formula & symmetry & case & functional & remark & result \\
\hline
c-silicon & - & complex of a substitutional Se impurity and a substitutional As impurity, net spin 0 μB at charge +1 and 1 μB at charge 0 & HSE06 & such energies were too low in their lab check & vertical PL energy, conduction band electron captured by the defect at q = +1 0.10 eV; vertical defect-to-conduction-band transition energy, initial charge 0 0.17 eV; vertical optical emission energy, defect to valence band, charge 0 before capture 0.97 eV; vertical hole photoionization energy of the defect in charge state +1 1.04 eV \\
alpha-quartz SiO2 & P3221 & P on O's site, net spin 2 μB at charge +1 and 1 μB at charge 0 & r²SCAN & the spin is unsure; such energies were too low in their lab check & vertical PL energy, conduction band electron captured by the defect at q = +1 3.93 eV; vertical defect-to-conduction-band transition energy, initial charge 0 6.28 eV; vertical optical emission energy, defect to valence band, charge 0 before capture 0.33 eV; vertical hole photoionization energy of the defect in charge state +1 2.68 eV \\
corundum (alumina) & - & Se replacing O, net spin 1 μB at charge +1 and 0 μB at charge 0 & DD-r²SCAN & one charge is never the lowest (negative U); such values missed their lab check & vertical PL energy, conduction band electron captured by the defect at q = +1 5.53 eV; vertical defect-to-conduction-band transition energy, initial charge 0 8.05 eV; vertical optical emission energy, defect to valence band, charge 0 before capture 2.10 eV; vertical hole photoionization energy of the defect in charge state +1 4.61 eV \\
m-hafnium oxide & - & S replacing O, on the O site with 3 Hf neighbours at a mean 2.08 Å, net spin 1 μB at charge +1 and 0 μB at charge 0 & HSE06 & it has rearranged away from the named sites; one charge is never the lowest (negative U); such energies were too low in their lab check & vertical PL energy, conduction band electron captured by the defect at q = +1 2.73 eV; vertical defect-to-conduction-band transition energy, initial charge 0 5.22 eV \\